Simulation summary

With the Bethe-Salpeter equation for an X-ray absorption spectrum (on r2SCAN's bands), we obtain for Ho₂O₂(SO₄) (space group C2/c) (element: O, site: O3) (remark: at one of O's 3 sites) a σ_abs at the first O K-edge XAS peak (BSE) of 1.87 Mb.

With the Bethe-Salpeter equation for an X-ray absorption spectrum (on r2SCAN's bands), we obtain for La2O2Te (space group P-3m1) a σ_abs at the first O K-edge XAS peak (BSE) of 1.33 Mb.

With the Bethe-Salpeter equation for an X-ray absorption spectrum (on r2SCAN's bands), we obtain for Sr₄Cu₂O₇ (space group P2₁/c) (remark: at one of O's 4 sites) a σ_abs at the first O K-edge XAS peak (BSE) of 2.31 Mb.

Calculations on Rb₂Zn₂O₃ (space group P2₁/c) with the Bethe-Salpeter equation for an X-ray absorption spectrum (on r2SCAN's bands) (remark: at one of O's 2 sites) yield a σ_abs at the first O K-edge XAS peak (BSE) of 1.76 Mb.

Calculations on alpha-Bi2O3 (space group P21/c) (element: O, site: O2) with the Bethe-Salpeter equation for an X-ray absorption spectrum (on r2SCAN's bands) (remark: at one of O's 3 sites) yield a σ_abs at the first O K-edge XAS peak (BSE) of 2.00 Mb.

With the Bethe-Salpeter equation for an X-ray absorption spectrum (on r2SCAN's bands), we obtain for Sr2Zn(OH)6 (space group P21/c) (remark: at one of O's 3 sites) a σ_abs at the first O K-edge XAS peak (BSE) of 2.37 Mb.

Calculations on delafossite CuRhO₂ (space group R3̄m) with the Bethe-Salpeter equation for an X-ray absorption spectrum (on r2SCAN's bands) yield a σ_abs at the first O K-edge XAS peak (BSE) of 3.43 Mb.

With the Bethe-Salpeter equation for an X-ray absorption spectrum (on r2SCAN's bands), we obtain for orthorhombic LaScO3 (space group Pnma) a σ_abs at the first O K-edge XAS peak (BSE) of 2.06 Mb.

Calculations on KCrO₃F (space group P1) with the Bethe-Salpeter equation for an X-ray absorption spectrum (on r2SCAN's bands) (remark: at one of O's 6 sites) yield a σ_abs at the first O K-edge XAS peak (BSE) of 2.94 Mb.

Calculations on Y2HfO5 (space group Cmcm) with the Bethe-Salpeter equation for an X-ray absorption spectrum (on r2SCAN's bands) (remark: at one of O's 3 sites) yield a σ_abs at the first O K-edge XAS peak (BSE) of 2.94 Mb.

With the Bethe-Salpeter equation for an X-ray absorption spectrum (on r2SCAN's bands), we obtain for V₂O₅ (space group Pnma) (remark: at one of O's 5 sites) a σ_abs at the first O K-edge XAS peak (BSE) of 0.91 Mb.

With the Bethe-Salpeter equation for an X-ray absorption spectrum (on r2SCAN's bands), we obtain for Sr₇W₄O₁₉ (space group C2/m) (remark: at one of O's 7 sites) a σ_abs at the first O K-edge XAS peak (BSE) of 1.59 Mb.

Calculations on Y₃ZrO₆ (space group R3̄) with the Bethe-Salpeter equation for an X-ray absorption spectrum (on r2SCAN's bands) (remark: at one of O's 2 sites) yield a σ_abs at the first O K-edge XAS peak (BSE) of 1.63 Mb.

With the Bethe-Salpeter equation for an X-ray absorption spectrum (on r2SCAN's bands), we obtain for palmierite-type Sr₃V₂O₈ (remark: at one of O's 2 sites) a σ_abs at the first O K-edge XAS peak (BSE) of 2.03 Mb.

Calculations on ZnBeO₂ (space group Pna2₁) (element: O, site: O2) with the Bethe-Salpeter equation for an X-ray absorption spectrum (on r2SCAN's bands) (remark: at one of O's 2 sites) yield a σ_abs at the first O K-edge XAS peak (BSE) of 1.41 Mb.

With the Bethe-Salpeter equation for an X-ray absorption spectrum (on r2SCAN's bands), we obtain for Si2ON2 (space group Cmc21) a σ_abs at the first O K-edge XAS peak (BSE) of 3.09 Mb.

Calculations on kyawthuite (BiSbO₄) (space group C2/c) with the Bethe-Salpeter equation for an X-ray absorption spectrum (on r2SCAN's bands) yield a σ_abs at the first O K-edge XAS peak (BSE) of 2.17 Mb.

Calculations on Pr3O4Br (space group Cmcm) with the Bethe-Salpeter equation for an X-ray absorption spectrum (on r2SCAN's bands) (remark: at one of O's 3 sites) yield a σ_abs at the first O K-edge XAS peak (BSE) of 2.51 Mb.

Calculations on KDy(CO₃)₂ (space group C2/c) (element: O, site: O2) with the Bethe-Salpeter equation for an X-ray absorption spectrum (on r2SCAN's bands) (remark: at one of O's 3 sites) yield a σ_abs at the first O K-edge XAS peak (BSE) of 1.88 Mb.

With the Bethe-Salpeter equation for an X-ray absorption spectrum (on r2SCAN's bands), we obtain for NaSr3SbO6 (space group R-3c) a σ_abs at the first O K-edge XAS peak (BSE) of 1.34 Mb.

With the Bethe-Salpeter equation for an X-ray absorption spectrum (on r2SCAN's bands), we obtain for YBi₂O₄I (space group P4/mmm) a σ_abs at the first O K-edge XAS peak (BSE) of 2.21 Mb.

Calculations on YAP (YAlO₃) with the Bethe-Salpeter equation for an X-ray absorption spectrum (on r2SCAN's bands) (remark: at one of O's 2 sites) yield a σ_abs at the first O K-edge XAS peak (BSE) of 1.57 Mb.

Calculations on In₂Si₂O₇ (space group C2/m) with the Bethe-Salpeter equation for an X-ray absorption spectrum (on r2SCAN's bands) (remark: at one of O's 3 sites) yield a σ_abs at the first O K-edge XAS peak (BSE) of 1.31 Mb.

With the Bethe-Salpeter equation for an X-ray absorption spectrum (on r2SCAN's bands), we obtain for ZrW₂O₈ (space group C2/c) (remark: at one of O's 4 sites) a σ_abs at the first O K-edge XAS peak (BSE) of 1.29 Mb.